{"compound": "Si vacancy near the heterointerface of Si0.5Ge0.5 coherently grown on Si(001)", "system": "site with 4 bonded Si neighbours, 3.4 Å into Si from interface 1", "method": "hybrid DFT (HSE06)", "remark": "one site in one model; the defect moves or rebonds away from this site; this method missed its lab check; includes rebonding", "vertical charge transition level above the Si0.5Ge0.5 VBM (charge 0 → -1) [eV]": 0.47, "Franck-Condon shift in the final state of the 0 → -1 charge transition [eV]": 0.24, "vertical charge transition level above the Si0.5Ge0.5 VBM (charge -1 → 0) [eV]": -0.04, "Franck-Condon shift in the final state of the -1 → 0 charge transition [eV]": 0.27, "configuration-coordinate difference ΔQ between the 0 and -1 charge states [amu^½ Å]": 9.8}